First-principles data

[HSE06] BaTiTa₂O₈ (P3̄m1, No. 164): lowest ω_opt(Γ) (< 0 if imaginary) = -27.54 cm^-1
[PET-MAD-S 1.6 (machine-learned potential)] W₂TiSi₂C₅ (P3m1, No. 156): E_f = 0.12 eV per atom
[LDA] InGa₂P₂As (I4̄m2, No. 119), at 6 gigapascals: mean atomic volume = 20.9 Å³/atom
[HSE06] HfAlS (P4/nmm, No. 129): density of electronic states g(E) within roughly 0.2 eV on either side of the Fermi level = 0.197 states/eV per atom
[SOGGA11] SnGeTiO₆ (P312, No. 149), in the SnGeSiO₆ lattice: theoretical E_gap = 3.10 eV
[PBEsol] CsSbTe2 (R-3m): bulk elastic modulus = 28 GPa
[PBEsol] MgCo3Al2 (P4/mmm): room-temperature resistivity = 4.4 uOhm cm
[PET-OMat-S (machine-learned potential)] CoNiCu₄ (P2/m, No. 10): highest zone-center phonon frequency of the computed cell = 268.9 cm^-1, NiCu₂–CoCu₂ mixing energy (P3̄m1 endmembers as reference) = 11.89 meV per atom
[HSE06] MgV₂O₆ (C2/m, No. 12), at 4 gigapascals: theoretical E_gap = 3.94 eV
[r2SCAN+D3(BJ)-ATM] LiNbO₂ (R3m, No. 160): theoretical E_gap = 1.88 eV
[PBEsol] Nd₂BiO₂ (I4/mmm, No. 139): spin polarisation of the electronic states near the Fermi level = 93.60 %, max. atomic spin moment m_s = 2.912 μ_B
[PBEsol] MgLaNi₂Ga₂ (P3̄m1, No. 164): E_f = -0.48 eV per atom